Computed values

The (112̄0) surface plane of hexagonal-diamond germanium (H-terminated 10.0 Å slab) was studied in r2SCAN, where its ionization energy equals 4.57 eV.

Within r2SCAN, a nanosheet of BrGe₂P [#31] (1L) is found to have an ionization energy of 5.69 eV.

The (100) surface plane of H₂KN [#138] (7.4 Å thick layer) was studied in PBEsol+D3, where its ionization energy equals 3.17 eV.

Within optB88-vdW, the (010) surface plane of AlAs₂Ga₃P₂ [#8] (9.8 Å thick layer) is found to have an ionization energy of 5.41 eV.

Within LDA, the (010) surface plane of CdHg₂Mg₂S₂Te₃ [#8] (8.7 Å thick layer) is found to have an ionization energy of 5.78 eV.

The (100) surface plane of scandium phosphate [#82] (5.7 Å thick layer) was studied in r2SCAN, where its ionization energy equals 8.07 eV.

A nanosheet of aluminum monoselenide [#12] (N = 4 layers) was studied in r2SCAN+D3(BJ), where its ionization energy equals 5.10 eV.

The (11-20) surface of Cd2Mn3Te5 [R3m] (9.0 Å film) was studied in PBE (remark: not the ground state), where its ionization energy equals 4.59 eV.

Within PBEsol, the (110) surface plane of rutile zinc fluoride [#136] (10.0 Å thick layer) is found to have an ionization energy of 8.03 eV.

Within rev-vdW-DF2, a nanosheet of 2H-tungsten ditelluride (N = 3 layers) is found to have an ionization energy of 4.81 eV.

A thin (101̄0)-oriented layer of zinc telluride (~7 Å thick, outermost Te replaced by S) was studied in PBEsol, where its ionization energy equals 5.84 eV.

Within RPBE, the (100) surface plane of zirconium silicate [#119] (5.6 Å thick layer) is found to have an ionization energy of 5.69 eV.

Within LDA, the (112̄0) surface plane of ordered Mg₀.₅Cd₀.₅Te [#160] (4.6 Å thick layer) is found to have an ionization energy of 5.89 eV.

A nanosheet of tetragonal tin monoxide (N = 3 layers) was studied in LDA, where its ionization energy equals 4.58 eV. In experiments on SnO (P4/nmm), the ionisation energy is 4.65 eV (film, p-type, measured in air, photoelectron spectroscopy in air).

Within r2SCAN, the (10-10) surface of CsCaBr3 [P63/mmc] (20.0 Å film) is found to have an ionization energy of 6.39 eV.

The (100) surface of InGa2PAs2 [Imm2] (8.1 Å film) was studied in PBEsol, where its ionization energy equals 5.01 eV.

The (112̄0) surface plane of ordered In₀.₅Al₀.₅Sb [#160] (4.5 Å thick layer) was studied in PBEsol, where its ionization energy equals 4.99 eV.

A nanosheet of BiScSe₂Te [#160] (N = 2 layers) was studied in PBE+D3(BJ) (remark: doubtful), where its ionization energy equals 5.66 eV.

Within HSE06@PBE, the (110) surface plane of bismuth tantalate [#141] (10.5 Å thick layer) is found to have an ionization energy of 8.33 eV.

Within SCAN, the (101̄0) surface plane of 2H-silicon carbide [#186] (H-terminated 16.0 Å slab) is found to have an ionization energy of 5.13 eV.

Within LDA, the (001) surface of α-cristobalite SiO2 [P43212] (15.5 Å film) is found to have an ionization energy of 8.15 eV. Experiment gives SiO2 (amorphous) an ionisation energy of 9.4 eV.

Within rSCAN, the (10-10) surface of AgCl [P63mc] (14.6 Å film) is found to have an ionization energy of 6.69 eV. Experiment gives AgCl (Fm-3m) an ionisation energy of 6 eV (photoemission threshold).

The (110) surface plane of cesium strontium chloride [#63] (12.4 Å thick layer) was studied in PBEsol, where its ionization energy equals 6.70 eV.

Within PBEsol, a (100) film of NaZnSb (about 9 Å thick, with Mg for the outermost Zn) is found to have an ionization energy of 3.51 eV.